| Crystal | Symmetry | Case | Method | Remark | Ionization potential [eV] |
|---|---|---|---|---|---|
| wolframite-type NiWO4 (001) | - | 9.8 Å film | HSE | - | 7.93 |
| Si3C2Ge | C2221 | (110) surface, 4.5 Å film | HSE06@PBE | doubtful: the step to a band edge, which was taken from another method's bands, may not hold here | 4.33 |
| Cs2SnBr2I4 | I4/mmm | (101) surface, 6.8 Å film | vdW-DF2 | - | 5.67 |
| Al4 S1 Se1 Te2 | - | free-standing 2D crystal | HSE06+D3(BJ) | - | 6.09 |
| As4 Ga1 In3 (11-20) | R3m, #160 | 8.6 Å film | GGA-PBE | - | 4.93 |
| O2 Zr1 | - | thin film exposing the (100) face, about 8 Å thick | GGA-PBE | - | 7.14 |
| Al2TeSe | - | sheet | HSE06@PBE | doubtful | 5.70 |
| GaAl2As3 | Imm2 | (010) surface, 18.3 Å film | SCAN | - | 5.39 |
| Li2PtF6 | P42/mnm | (001) surface, 13.7 Å film | DFT-LDA | - | 6.88 |
| CrTaO4 | I41md | (110) surface, 7.0 Å film | r2SCAN+rVV10 | - | 6.84 |
| wurtzite AlP (10-10) | - | 13.4 Å film | HSE06@PBE | - | 6.17 |
| Ca1 I1 Sb1 Sr1 (110) | P4/mmm, #123 | 13.2 Å film | PBE+D3(BJ) | - | 3.52 |